Calculated properties

| Formula | Symmetry | Theory | Remark | ΔE_mix vs. R-3m Co2PtAl4 and R-3m Rh2PtAl4 [meV atom⁻¹] |
|---|---|---|---|---|
| monoclinic CoRhPtAl4 | C2/m, #12 | TM | doubtful: it includes the strain energy of another functional's geometry | 6.494 |